Calculated properties

rock-salt ZnO [Fm-3m] | rVV10 | highest zone-centre vibration of the computed cell: 454.3 cm⁻¹
lithium mercury lead telluride Li2HgPbTe4 [I-42m, No. 121] | r2SCAN meta-GGA | highest zone-centre vibration of the computed cell: 334.8 cm⁻¹
Bi2Ba2O2Te2S [C2/m, No. 12] | HSE06 hybrid DFT | highest zone-centre vibration of the computed cell: 528.8 cm⁻¹ | energy of mixing from Ba2Bi2O2S3 and Ba2Bi2O2Te3 in the C2/m structure: -12.56 meV/atom
CsO4I [I41/amd, No. 141] | DFT-LDA | highest zone-centre vibration of the computed cell: 802.6 cm⁻¹
Al3Pb intermetallic [Pm-3m, No. 221] | r2SCAN+rVV10 | highest zone-centre vibration of the computed cell: 213.3 cm⁻¹
Cd3MgAt8 [I-42m, No. 121] | r2SCAN+D3(BJ) | highest zone-centre vibration of the computed cell: 265.0 cm⁻¹ | energy of mixing from MgAt2 and CdAt2 in the P42/nmc structure: 0.447 meV/atom
TeSeO4 [Pmc21, No. 26] | r2SCAN+D3(BJ) | highest zone-centre vibration of the computed cell: 886.6 cm⁻¹
half-Heusler NiLuSb | r2SCAN meta-GGA | highest zone-centre vibration of the computed cell: 189.6 cm⁻¹
Sr3As2 [P-3m1] | optB88-vdW (remark: doubtful: it relaxed to a cell whose proportions differ from the given one's by over 8%) | highest zone-centre vibration of the computed cell: 170.7 cm⁻¹
indium tin bismuth antimonide In2Sn2BiSb [P-4m2, No. 115] | PET-OMAD-S (machine-learned potential) (remark: doubtful: the cells may differ in a second way, such as a distortion that only some of them made, so their differences needn't come from the stated change) | highest zone-centre vibration of the computed cell: 114.1 cm⁻¹
indium aluminum telluride InAlTe3 [C2/m, No. 12] | PET-MAD-S 1.6+D3(BJ) (machine-learned potential) | highest zone-centre vibration of the computed cell: 341.9 cm⁻¹
HgAgCuGeS4 [I-4, No. 82] | r2SCAN meta-GGA | highest zone-centre vibration of the computed cell: 365.6 cm⁻¹ | energy of mixing from Cu2HgGeS4 and Ag2HgGeS4 in the I-42m structure: 0.641 meV/atom
ZrAuAl intermetallic [Cmcm, No. 63] | PET-OMat-S (machine-learned potential) | highest zone-centre vibration of the computed cell: 313.0 cm⁻¹
MnGa4 intermetallic [Im-3m, No. 229], pressure: 2 GPa | MACE-MPA-0 (machine-learned potential) | highest zone-centre vibration of the computed cell: 267.4 cm⁻¹
NaZr2N3 [P-3m1] | DFT (PBEsol) | highest zone-centre vibration of the computed cell: 654.0 cm⁻¹
BeCdSe2 [P-4m2] | DFT (PBEsol) | highest zone-centre vibration of the computed cell: 490.8 cm⁻¹
Hg3CdS3Te [R3m, No. 160] | r2SCAN meta-GGA | highest zone-centre vibration of the computed cell: 255.4 cm⁻¹
SiGeN2O [P1, No. 1] | r2SCAN+D3(BJ)-ATM | highest zone-centre vibration of the computed cell: 967.0 cm⁻¹ | energy of mixing from Ge2N2O and Si2N2O in the Cc structure: 0.041 meV/atom
RuFrCl4F2 [P-1, No. 2] | r2SCAN meta-GGA (remark: not the ground state) | highest zone-centre vibration of the computed cell: 610.9 cm⁻¹ | largest spin moment on one atom: 1.699 μB
AlNiPt2 [P4/mmm] | PET-OMat-S (machine-learned potential) | highest zone-centre vibration of the computed cell: 285.4 cm⁻¹
francium gold sulfide FrAu3S2 [C2/m, No. 12] | DFT (PBEsol) | highest zone-centre vibration of the computed cell: 340.1 cm⁻¹
thallium copper niobium sulfide TlCu2NbS4 [Ama2, No. 40] | r2SCAN meta-GGA | highest zone-centre vibration of the computed cell: 441.7 cm⁻¹
AlCuSeTe [I212121, No. 24] | r2SCAN meta-GGA | highest zone-centre vibration of the computed cell: 339.4 cm⁻¹
cadmium tin bromide CdSnBr4 [C2/m, No. 12] | rVV10 | highest zone-centre vibration of the computed cell: 157.2 cm⁻¹
indium tin telluride In2SnTe5 [P1, No. 1] | DFT (PBEsol) | highest zone-centre vibration of the computed cell: 178.4 cm⁻¹
GdCo2Si2 [P4/mmm], on the lattice of GdIr2Si2 | r2SCAN meta-GGA (remark: doubtful) | highest zone-centre vibration of the computed cell: 351.3 cm⁻¹
HgCd3STe3 [Amm2] | r2SCAN meta-GGA | highest zone-centre vibration of the computed cell: 247.3 cm⁻¹
mercury selenide [P42/mnm, No. 136] | DFT (PBEsol) | highest zone-centre vibration of the computed cell: 181.3 cm⁻¹
SbAsTeSe2 [Cm, No. 8] | r2SCAN+D3(BJ) | highest zone-centre vibration of the computed cell: 239.1 cm⁻¹ | energy of mixing from SbAsTe3 and SbAsSe3 in the C2/m structure: -5.268 meV/atom
Hg4STeSe2 [Cm] | PET-OMat-S+D3(BJ) (machine-learned potential) | highest zone-centre vibration of the computed cell: 249.6 cm⁻¹ | energy of mixing from Hg4SSe3 and Hg4STe3 in the Cm structure: 5.066 meV/atom
K3H3BrCl2I3 [P1, No. 1] | MACE-MPA-0 (machine-learned potential) | highest zone-centre vibration of the computed cell: 2073 cm⁻¹ | energy of mixing from KHClI and KHBrI in the Pm structure: 0.392 meV/atom
ThNa2Br5Cl [Cm, No. 8] | r2SCAN+D3(BJ) | highest zone-centre vibration of the computed cell: 254.7 cm⁻¹ | energy of mixing from Na2ThBr6 and Na2ThCl6 in the P-31m structure: 1.089 meV/atom